| crystal | case | method | remark | result |
|---|---|---|---|---|
| an extra Si atom in amorphous W2C | relaxed from the largest voids, mean over sites | RPBE on r2SCAN geometries | the same calculation in r2SCAN missed its lab check; a learned potential made the glass; an estimate, as the glass settled further at some sites; the glass settled further at some sites; other atoms move most in some hops; single hops understate the barrier to diffusion | saddle-point solution energy of the lowest-barrier hop vs. bulk Si 2.15 eV |
| interstitially incorporated Ta in amorphous W$_{50}$Si$_{20}$N$_{30}$ | initially placed in the largest voids and relaxed, averaged over sites | r2SCAN | this method missed its lab check; a learned potential made the glass; other atoms move most in some hops; an estimate, as the glass settled further at some sites; a lower path may be missing; some hops don't start from their lowest state; single hops understate the barrier to diffusion | saddle-point solution energy of the lowest-barrier hop vs. bulk Ta 1.70 eV |
| interstitially incorporated Bi in amorphous Ta$_{36}$Si$_{14}$N$_{50}$ | initially placed in the largest voids and relaxed, averaged over sites | RPBE on r2SCAN geometries | the same calculation in r2SCAN missed its lab check; a learned potential made the glass; some hops end in hardly any well; the glass settled further at some sites; an estimate, as the glass settled further at some sites; other atoms move most in some hops; single hops understate the barrier to diffusion | saddle-point solution energy of the lowest-barrier hop vs. bulk Bi 4.69 eV |
| interstitially incorporated Sb in amorphous W$_{2}$C | initially placed in the largest voids and relaxed, averaged over sites | r2SCAN | this method missed its lab check; a learned potential made the glass; other atoms move most in some hops; an estimate, as the glass settled further at some sites; single hops understate the barrier to diffusion | saddle-point solution energy of the lowest-barrier hop vs. bulk Sb 5.11 eV |
| interstitially incorporated Au in amorphous TiN | initially placed in the largest voids and relaxed, averaged over sites | RPBE on r2SCAN geometries | the same calculation in r2SCAN missed its lab check; a learned potential made the glass; other atoms move most in some hops; some hops don't start from their lowest state; an estimate, as the glass settled further at some sites; the glass settled further at some sites; single hops understate the barrier to diffusion | saddle-point solution energy of the lowest-barrier hop vs. bulk Au 3.93 eV |
| interstitially incorporated Ga in amorphous Ta$_{4}$N$_{5}$ | initially placed in the largest voids and relaxed, averaged over sites | RPBE on r2SCAN geometries | the same calculation in r2SCAN missed its lab check; a learned potential made the glass; an estimate, as the glass settled further at some sites; some hops end in hardly any well; other atoms move most in some hops; some hops don't start from their lowest state; single hops understate the barrier to diffusion | saddle-point solution energy of the lowest-barrier hop vs. bulk Ga 2.48 eV |
| interstitially incorporated Nb in amorphous TiB$_{2}$ | initially placed in the largest voids and relaxed, averaged over sites | PBEsol on r2SCAN geometries | the same calculation in r2SCAN missed its lab check; a learned potential made the glass; the glass settled further at some sites; an estimate, as the glass settled further at some sites; single hops understate the barrier to diffusion | saddle-point solution energy of the lowest-barrier hop vs. bulk Nb 1.50 eV |
| an extra Pt atom in amorphous Ru46W28N26 | relaxed from the largest voids, mean over sites | r2SCAN | this method missed its lab check; a learned potential made the glass; an estimate, as the glass settled further at some sites; single hops understate the barrier to diffusion | saddle-point solution energy of the lowest-barrier hop vs. bulk Pt 1.66 eV |
| interstitially incorporated Pt in amorphous W$_{2}$C | initially placed in the largest voids and relaxed, averaged over sites | RPBE on r2SCAN geometries | the same calculation in r2SCAN missed its lab check; a learned potential made the glass; an estimate, as the glass settled further at some sites; single hops understate the barrier to diffusion | saddle-point solution energy of the lowest-barrier hop vs. bulk Pt 2.87 eV |
| an extra Sb atom in amorphous Ni50Ta50 | relaxed from the largest voids, mean over sites | r2SCAN | not checked against measurements; a learned potential made the glass; other atoms move most in some hops | saddle-point solution energy of the lowest-barrier hop vs. bulk Sb 2.58 eV |
| interstitially incorporated Pt in amorphous Ta$_{36}$Si$_{14}$N$_{50}$ | initially placed in the largest voids and relaxed, averaged over sites | r2SCAN | this method missed its lab check; a learned potential made the glass; the glass settled further at some sites; an estimate, as the glass settled further at some sites; single hops understate the barrier to diffusion | saddle-point solution energy of the lowest-barrier hop vs. bulk Pt 1.62 eV |
| interstitially incorporated Cu in amorphous W$_{4}$N | initially placed in the largest voids and relaxed, averaged over sites | PBEsol on r2SCAN geometries | the same calculation in r2SCAN missed its lab check; a learned potential made the glass; an estimate, as the glass settled further at some sites; single hops understate the barrier to diffusion | saddle-point solution energy of the lowest-barrier hop vs. bulk Cu 2.75 eV |
| interstitially incorporated Ag in amorphous W$_{39}$Si$_{23}$N$_{38}$ | initially placed in the largest voids and relaxed, averaged over sites | PBEsol on r2SCAN geometries | the same calculation in r2SCAN missed its lab check; a learned potential made the glass; an estimate, as the glass settled further at some sites; some hops end in hardly any well; single hops understate the barrier to diffusion | saddle-point solution energy of the lowest-barrier hop vs. bulk Ag 2.53 eV |
| interstitially incorporated Zn in amorphous Ta$_{36}$Si$_{14}$N$_{50}$ | initially placed in the largest voids and relaxed, averaged over sites | PBEsol on r2SCAN geometries | the same calculation in r2SCAN missed its lab check; a learned potential made the glass; other atoms move most in some hops; the glass settled further at some sites; a lower path may be missing; an estimate, as the glass settled further at some sites; single hops understate the barrier to diffusion | saddle-point solution energy of the lowest-barrier hop vs. bulk Zn 1.99 eV |
| interstitially incorporated Zr in amorphous W$_{2}$N | initially placed in the largest voids and relaxed, averaged over sites | PBEsol on r2SCAN geometries | the same calculation in r2SCAN missed its lab check; a learned potential made the glass; an estimate, as the glass settled further at some sites; single hops understate the barrier to diffusion | saddle-point solution energy of the lowest-barrier hop vs. bulk Zr 0.70 eV |
| interstitially incorporated Sb in amorphous Ru$_{70}$Ta$_{30}$ | initially placed in the largest voids and relaxed, averaged over sites | r2SCAN | not checked against measurements; a learned potential made the glass; other atoms move most in some hops | saddle-point solution energy of the lowest-barrier hop vs. bulk Sb 1.99 eV |